Computed values

- lead iron bismuth oxide Pb2FeBiO6 (space group Fm-3m, #225), pressurized to 7.5 GPa: PBEsol (remark: not the ground state; doubtful: the k-mesh, or the interpolation on it, may be too coarse) magnetic moment 0.29 μB/atom
- copper chromium manganese fluoride Cu6CrMn2F18 (space group P-3m1, #164): r²SCAN magnetic moment 0.30 μB/atom
- VMoSSe3 (space group P3m1): r2SCAN+rVV10 magnetic moment 0.16 μB/atom
- Nb2WCrN4 (space group Amm2): PBEsol magnetic moment 0.18 μB/atom